First-principles data

Si: the Si(001) surface with 2 N, 1 O and 1 H added, and 1 Si removed, structure 98a5ab | r2SCAN meta-GGA | energy difference ΔE with respect to the starting configuration -0.09 eV